DFT results

With PBEsol, we obtain for adsorbed atomic Br on the (111) surface of Cu (Fm-3m) (unreconstructed, with the B step (close-packed, with a triangular microfacet), on the vicinal (332) surface with terraces 11.7 Å wide, one Br per 7.6 Å of step, with Br at the step, in an fcc hollow, bonded to 2 Cu of the step's edge and 1 Cu of the terrace) (remark: not checked against measurements) an energy relative to its best terrace site of -0.25 eV.